According to RPA, on RPBE's structures, the Sc6O5(021) surface (C2/m) (sites: 1) has a H adsorption energy (RPA) of -1.23 eV.

According to RPA, on RPBE's structures, the Pd2Ca5(100) surface (C2/c) has a H adsorption energy (RPA) of -0.41 eV.

At the RPA, on RPBE's structures level, the (001) surface of Pd4Au3Pb (I4/mmm) shows a H adsorption energy (RPA) of -0.38 eV, a ΔE_ads of CO at the RPA level of -1.07 eV and a RPA relative adsorption energy Ead(H) − Ead(CO) of 0.69 eV.

At the RPA, on RPBE's structures level, the Pd2MgCa2(112) surface (Immm) shows a H adsorption energy (RPA) of -0.39 eV, a ΔE_ads of CO at the RPA level of -0.43 eV and a RPA relative adsorption energy Ead(H) − Ead(CO) of 0.04 eV.

At the RPA, on RPBE's structures level, the Pd2Ca3AsP2(001) surface (Cmcm) shows a H adsorption energy (RPA) of -0.43 eV, a ΔE_ads of CO at the RPA level of -0.98 eV and a RPA relative adsorption energy Ead(H) − Ead(CO) of 0.56 eV.

According to RPA, on RPBE's structures, the (10-10) surface of BaPt (P63/mmc) (sites: 1) has a H adsorption energy (RPA) of -0.44 eV, a ΔE_ads of CO at the RPA level of -1.52 eV and a RPA relative adsorption energy Ead(H) − Ead(CO) of 1.09 eV.

According to RPA, on RPBE's structures, the Cu2HoGe2(112) surface (I4/mmm) (sites: 1) has a H adsorption energy (RPA) of -0.52 eV, a ΔE_ads of CO at the RPA level of -0.60 eV and a RPA relative adsorption energy Ead(H) − Ead(CO) of 0.08 eV.

At the RPA, on RPBE's structures level, the Pd3S4(0001) surface (R-3m) (sites: 1) shows a H adsorption energy (RPA) of -0.11 eV, a ΔE_ads of OOH at the RPA level of 4.13 eV and a RPA relative adsorption energy Ead(H) − Ead(OOH) of -4.24 eV.

At the RPA, on RPBE's structures level, the NbTa4C4(001) surface (I4/m) (sites: 1) shows a H adsorption energy (RPA) of -0.47 eV, a N adsorption energy (RPA) of -2.24 eV and a RPA adsorption energy of H relative to that of N of 1.77 eV.

At the RPA, on RPBE's structures level, the (001) surface of ZrMoN (P4/nmm) (sites: 1) shows a H adsorption energy (RPA) of 0.61 eV.

At the RPA, on RPBE's structures level, the Pd8YCaB2(0001) surface (P6/mmm) shows a H adsorption energy (RPA) of -0.44 eV.

At the RPA, on RPBE's structures level, the Ta3HfC4(100) surface (Pm-3m) (sites: 1) shows a H adsorption energy (RPA) of 0.05 eV.

At the RPA, on RPBE's structures level, the Ti8CN7(100) surface (Fm-3m) (sites: 1) shows a H adsorption energy (RPA) of 0.37 eV, a N adsorption energy (RPA) of 0.17 eV and a RPA adsorption energy of H relative to that of N of 0.20 eV.

At the RPA, on RPBE's structures level, the MnP-type CoP(011) surface (sites: 1) shows a H adsorption energy (RPA) of -0.14 eV, an O adsorption energy (RPA) of 0.44 eV and a RPA adsorption energy of H relative to that of O of -0.58 eV.

According to RPA, on RPBE's structures, the Ga2Pd9Fe(001) surface (P4/mmm) has a H adsorption energy (RPA) of -0.37 eV.

At the RPA, on RPBE's structures level, the CuTaGe2(001) surface (P4/nmm) (sites: 1) shows a H adsorption energy (RPA) of -0.31 eV, a Cl adsorption energy (RPA) of -1.30 eV and a RPA adsorption energy of H relative to that of Cl of 0.99 eV.

At the the study of adsorption in the RPA (on RPBE's orbitals and r²SCAN's structures) level, the HfSe2(100) surface (Fd-3m) (sites: 1) shows a H adsorption energy (RPA) of 0.49 eV.

According to RPA, on RPBE's structures, the TaTiSe(001) surface (P4/nmm) (sites: 1) has a H adsorption energy (RPA) of 1.01 eV.

At the RPA, on RPBE's structures level, the NbSi(111) surface (Cmcm) (sites: 1) shows a H adsorption energy (RPA) of 0.09 eV.

According to RPA, on RPBE's structures, the Pt5CaAs(001) surface (P4/mmm) has a H adsorption energy (RPA) of -0.45 eV, a ΔE_ads of CO at the RPA level of -1.22 eV and a RPA relative adsorption energy Ead(H) − Ead(CO) of 0.77 eV.

According to RPA, on RPBE's structures, the (001) surface of MgPd5Si (P4/mmm) has a H adsorption energy (RPA) of -0.38 eV, a ΔE_ads of CO at the RPA level of -1.08 eV and a RPA relative adsorption energy Ead(H) − Ead(CO) of 0.70 eV.

According to RPA, on RPBE's structures, the AuPd(01-12) surface (R-3m) (sites: 1) has a H adsorption energy (RPA) of -0.41 eV, an O adsorption energy (RPA) of 1.72 eV and a RPA adsorption energy of H relative to that of O of -2.14 eV.

According to RPA, on RPBE's structures, the (111) surface of L12 ScPd3 (Pm-3m) has a H adsorption energy (RPA) of -0.75 eV.

At the RPA, on RPBE's structures level, the (001) surface of LaMg2Pd (Cmcm) shows a H adsorption energy (RPA) of -0.45 eV, a ΔE_ads of CO at the RPA level of -0.96 eV and a RPA relative adsorption energy Ead(H) − Ead(CO) of 0.50 eV.

According to RPA, on RPBE's structures, the Mo2BC(010) surface (Cmcm) (sites: 1) has a H adsorption energy (RPA) of -0.29 eV, a ΔE_ads of OH at the RPA level of -0.27 eV and a RPA relative adsorption energy Ead(H) − Ead(OH) of -0.01 eV.

According to RPA, on RPBE's structures, the ZnPdBa2(0001) surface (R3m) has a H adsorption energy (RPA) of -0.50 eV.

According to RPA, on RPBE's structures, the Cu4Pd3Mn(110) surface (Im-3m) (sites: 1) has a H adsorption energy (RPA) of -0.33 eV.

At the RPA, on RPBE's structures level, the (001) surface of MoB (I41/amd) (sites: 1) shows a H adsorption energy (RPA) of -0.16 eV, a ΔE_ads of OH at the RPA level of -0.51 eV and a RPA relative adsorption energy Ead(H) − Ead(OH) of 0.35 eV.

At the RPA, on RPBE's structures level, the AlB2-type NbB2(10-11) surface (P6/mmm) (sites: 1) shows a H adsorption energy (RPA) of -0.25 eV.

At the RPA, on RPBE's structures level, the Zn3Rh2Li(010) surface (Cmmm) shows a H adsorption energy (RPA) of -0.58 eV, a ΔE_ads of CO at the RPA level of -1.30 eV and a RPA relative adsorption energy Ead(H) − Ead(CO) of 0.72 eV.

At the RPA, on RPBE's structures level, the rutile-type RuO2(110) surface shows a H adsorption energy (RPA) of -1.22 eV.

At the RPA, on RPBE's structures level, the MAX-phase GaV2C(0001) surface (sites: 1) shows a H adsorption energy (RPA) of -1.06 eV, a ΔE_ads of OH at the RPA level of -2.11 eV and a RPA relative adsorption energy Ead(H) − Ead(OH) of 1.05 eV.